{"compound": "Ga6MnSm2", "space_group": "Fm-3m", "method": "r2SCAN", "pressure coefficient of the highest-frequency mode [cm-1/GPa]": 5.8, "mode Grüneisen parameter of the highest-frequency phonon": 1.85, "minimum mode Grüneisen parameter for frequencies at or above 50 cm-1": 1.4, "modulus of volume elasticity [GPa]": 80}
{"compound": "BaTeO3", "space_group": "P21/m", "system": "holes", "method": "HSE06 + SOC", "thermoelectric power (TEP) at 600 K with doping of 1e+18 per cubic centimetre [uV/K]": 751, "thermoelectric power (TEP) at 600 K with doping of 1e+19 per cubic centimetre [uV/K]": 553, "thermoelectric power (TEP) at 600 K with doping of 1e+20 per cubic centimetre [uV/K]": 354, "thermoelectric power (TEP) at 600 K with doping of 1e+21 per cubic centimetre [uV/K]": 154}
{"compound": "LaCrTeO6", "space_group": "P-31c", "method": "r2SCAN+U", "root-mean-square displacement of lanthanum along the c axis at 298 K [Å]": 0.064, "square root of the mean-square displacement (MSD) of La along an axis normal to c at 298 K [Å]": 0.083, "root-mean-square displacement of chromium along the c axis at 298 K [Å]": 0.073, "square root of the mean-square displacement (MSD) of Cr along an axis normal to c at 298 K [Å]": 0.060, "root-mean-square displacement of tellurium along the c axis at 298 K [Å]": 0.065, "square root of the mean-square displacement (MSD) of Te along an axis normal to c at 298 K [Å]": 0.056}
{"compound": "barium hexafluoroiridate(IV)", "space_group": "R-3m", "method": "r2SCAN", "remark": "has imaginary modes; without LO-TO splitting", "highest optical phonon frequency at Γ [cm-1]": 623}
{"compound": "WCuBa2O6", "space_group": "I4/mmm", "system": "T = 300 K", "method": "r2SCAN", "third- to second-order force ratio F3/F2 in percent at classical thermal displacements": 17, "percent of heat-carrying phonon scattering due to four-phonon processes": 10, "wave-like tunneling share of κL in percent": 6}
{"compound": "ZrHfCa2N4", "space_group": "P2/m", "system": "conduction electrons", "method": "r2SCAN + SOC", "remark": "The undoped crystal's own electrons and holes change the coefficient by 10 μV/K or more up to 10¹⁸ per cm³ at 900 K, and the second set's often at heavier doping and lower temperature too. Those values hang on the gap, and on giving electrons and holes the same relaxation time. r2SCAN usually makes a gap too narrow. HSE06 gives these bands a gap of 1.37 eV", "thermoelectric power (TEP) at 600 K with doping of 1e+18 per cubic centimetre [uV/K]": -563, "thermoelectric power (TEP) at 600 K with doping of 1e+19 per cubic centimetre [uV/K]": -366, "thermoelectric power (TEP) at 600 K with doping of 1e+20 per cubic centimetre [uV/K]": -181, "thermoelectric power (TEP) at 600 K with doping of 1e+21 per cubic centimetre [uV/K]": -55}
{"compound": "Ta3Ge", "space_group": "P42/n", "system": "T = 300 K", "method": "r2SCAN", "frequency at 50% cumulative lattice thermal conductivity [cm-1]": 50, "frequency at 90% cumulative lattice thermal conductivity [cm-1]": 99}
{"compound": "Sc3Si5", "space_group": "P-62m", "method": "r2SCAN", "Drude plasma frequency [eV]": 3.5, "rms electron speed at EF [×10⁶ m/s]": 0.42, "ω_log [meV]": 24, "Allen–Dynes root-mean-square phonon frequency ω2 [meV]": 28, "λ⟨ω²⟩ [meV²]": 400, "phonon energy at 50% of the integrated e-ph coupling strength λ [meV]": 23}
{"compound": "antiperovskite SnY3C", "method": "r2SCAN", "phonon energy ħω below which 50% of the resistivity ρ(77 K) arises [meV]": 14}
{"compound": "Ca2Cu3O5", "space_group": "Immm", "method": "r2SCAN", "remark": "has imaginary modes", "most negative phonon frequency [cm-1]": -176, "maximum phonon frequency [cm-1]": 648, "highest LO phonon frequency at Γ [cm-1]": 648}
{"compound": "Al9Ni3Y", "space_group": "R32", "method": "r2SCAN", "bulk resistivity at room temperature [uOhm cm]": 12.0}
{"compound": "CrNaCs2F6", "space_group": "R-3m", "method": "r2SCAN+U", "lattice vibrational free energy at 50 K [meV/atom]": 42, "lattice vibrational free energy at 100 K [meV/atom]": 38, "lattice vibrational free energy at 200 K [meV/atom]": 21, "lattice vibrational free energy at 298 K [meV/atom]": -5, "lattice vibrational free energy at 600 K [meV/atom]": -128, "lattice vibrational free energy at 1000 K [meV/atom]": -348}
{"compound": "lucabindiite (KAs4O6Cl)", "system": "conduction electrons", "method": "HSE06 + SOC", "largest ratio of power factor to scattering time at room temperature with a thermopower of at least 100 μV/K in magnitude [×10¹⁰ W/(m K² s)]": 10}
{"compound": "Bi2MgCaBa", "space_group": "Cmc21", "method": "r2SCAN and r2SCAN+rVV10", "wavenumber of the highest-lying longitudinal polar phonon [cm-1]": 249}
{"compound": "rock-salt SnS", "space_group": "Fm-3m", "system": "electrons", "method": "HSE06 + SOC", "thermoelectric power (TEP) at 600 K with doping of 1e+18 per cubic centimetre [uV/K]": -33, "thermoelectric power (TEP) at 600 K with doping of 1e+19 per cubic centimetre [uV/K]": -102, "thermoelectric power (TEP) at 600 K with doping of 1e+20 per cubic centimetre [uV/K]": -133, "thermoelectric power (TEP) at 600 K with doping of 1e+21 per cubic centimetre [uV/K]": -49}
{"compound": "BaAu2SnSe4", "space_group": "I222", "method": "r2SCAN+rVV10", "lattice vibrational free energy at 50 K [meV/atom]": 19, "lattice vibrational free energy at 100 K [meV/atom]": 11, "lattice vibrational free energy at 200 K [meV/atom]": -20, "lattice vibrational free energy at 298 K [meV/atom]": -62, "lattice vibrational free energy at 600 K [meV/atom]": -236, "lattice vibrational free energy at 1000 K [meV/atom]": -526}